Calculated properties

Within BEEF-vdW, Cu2HgIn2Se3S2 [Cm] is found to have a maximum zone-centre vibrational frequency of the computational cell of 292.4 cm^-1.
triclinic ZnCdAs$_{2}$P$_{2}$ [P1] was studied in DFT-HSE06, where its maximum zone-centre vibrational frequency of the computational cell equals 388.0 cm^-1 and its E$_{mix}$ (ref. CdAsP and ZnAsP, both I212121) equals -1.639 meV per atom.
Within DFT-HSE06, rhombohedral ordered Sn$_{0.25}$Ge$_{0.75}$O [R3] is found to have a maximum zone-centre vibrational frequency of the computational cell of 506.6 cm^-1 and an E$_{mix}$ (ref. SnO and GeO, both P213) of -7.657 meV per atom.
Within DFT-HSE06, rhombohedral BaSrLaRuO$_{6}$ [R3] (remark: not the ground state) is found to have a maximum zone-centre vibrational frequency of the computational cell of 749.7 cm^-1 and an E$_{mix}$ (ref. Ba$_{2}$LaRuO$_{6}$ and Sr$_{2}$LaRuO$_{6}$, both R$\bar{3}$) of 8.121 meV per atom.
L10 CoFe was studied in DFT-HSE06 (remark: doubtful: the result may have an error that comes from the set-up or the analysis), where its maximum zone-centre vibrational frequency of the computational cell equals 260.4 cm^-1.
Within r²SCAN+D3(BJ), trigonal ordered PtTe$_{1.5}$S$_{0.5}$ [P$\bar{3}$m1] is found to have a maximum zone-centre vibrational frequency of the computational cell of 288.5 cm^-1.
SrZrAsPO8 [Cm, no. 8] was studied in DFT-r2SCAN, where its maximum zone-centre vibrational frequency of the computational cell equals 1162 cm^-1.
MgAu4Sn [F-43m] was studied in SevenNet-0 (machine-learned potential), where its maximum zone-centre vibrational frequency of the computational cell equals 201.8 cm^-1.
Cu3Co [Pm-3m] was studied in PET-OMat-S (machine-learned potential), where its maximum zone-centre vibrational frequency of the computational cell equals 264.2 cm^-1.
Within rev-vdW-DF2, tetragonal Zn$_{2}$SiGeSb$_{4}$ [I$\bar{4}$] is found to have a maximum zone-centre vibrational frequency of the computational cell of 311.5 cm^-1 and an E$_{mix}$ (ref. ZnGeSb$_{2}$ and ZnSiSb$_{2}$, both I$\bar{4}$2d) of 0.195 meV per atom.
trigonal LaPtBr [P$\bar{3}$m1] was studied in r²SCAN+D3(BJ), where its maximum zone-centre vibrational frequency of the computational cell equals 178.7 cm^-1.
Within optPBE-vdW, orthorhombic CaAuAs [Cmcm] is found to have a maximum zone-centre vibrational frequency of the computational cell of 209.8 cm^-1.
Within PET-OMat-S (machine-learned potential), orthorhombic ordered HgSe$_{0.25}$S$_{0.75}$ [Amm2] is found to have a maximum zone-centre vibrational frequency of the computational cell of 254.6 cm^-1 and an E$_{mix}$ (ref. HgS and HgSe, both P42/mnm) of 4.515 meV per atom.
Within DFT-r2SCAN, monoclinic Mg$_{2}$Zr$_{3}$TiO$_{10}$ [Cm] is found to have a maximum zone-centre vibrational frequency of the computational cell of 742.4 cm^-1 and an E$_{mix}$ (ref. MgTi$_{2}$O$_{5}$ and MgZr$_{2}$O$_{5}$, both Cmcm) of 13.91 meV per atom.
Within DFT-PBEsol, ilmenite sodium niobate is found to have a maximum zone-centre vibrational frequency of the computational cell of 778.3 cm^-1.
Within DFT-HSE06, rhombohedral Ba$_{3}$Ca$_{3}$Bi$_{2}$SbH$_{3}$ [R32] is found to have a maximum zone-centre vibrational frequency of the computational cell of 773.3 cm^-1 and an E$_{mix}$ (ref. BaCaBiH and BaCaSbH, both P$\bar{6}$m2) of 0.489 meV per atom.
Within MACE-MPA-0 (machine-learned potential), InSb2GaAlAs5 [Cm] is found to have a maximum zone-centre vibrational frequency of the computational cell of 319.1 cm^-1.
Within DFT-HSE06, monoclinic AlGa$_{3}$As$_{2}$Sb$_{2}$ [C2] is found to have a maximum zone-centre vibrational frequency of the computational cell of 349.0 cm^-1 and an E$_{mix}$ (ref. Al$_{2}$AsSb and Ga$_{2}$AsSb, both I$\bar{4}$2d) of 2.470 meV per atom.
orthorhombic CaGaAlSe$_{4}$ [Cmcm] was studied in DFT-r2SCAN, where its maximum zone-centre vibrational frequency of the computational cell equals 386.3 cm^-1.
Cu8Se3O [F-43m] was studied in DFT-r2SCAN, where its maximum zone-centre vibrational frequency of the computational cell equals 473.5 cm^-1.
Ba2Ca2Au4As3P [Cm] was studied in DFT-r2SCAN, where its maximum zone-centre vibrational frequency of the computational cell equals 262.4 cm^-1 and its E$_{mix}$ (ref. BaCaAu$_{2}$As$_{2}$ and BaCaAu$_{2}$P$_{2}$, both P$\bar{3}$m1) equals 1.713 meV per atom.
Within PET-OMat-S (machine-learned potential), monoclinic CsRb$_{2}$InBrCl$_{3}$ [Pm] is found to have a maximum zone-centre vibrational frequency of the computational cell of 133.7 cm^-1.
monoclinic Si$_{2}$Se$_{3}$O [C2] was studied in DFT-PBEsol, where its maximum zone-centre vibrational frequency of the computational cell equals 965.9 cm^-1.
tetragonal In$_{2}$Sn$_{2}$BiSb [P$\bar{4}$m2] was studied in DFT (LDA) (remark: doubtful: the cells may differ in a second way, such as a distortion that only some of them made, so their differences needn't come from the stated change), where its maximum zone-centre vibrational frequency of the computational cell equals 113.7 cm^-1.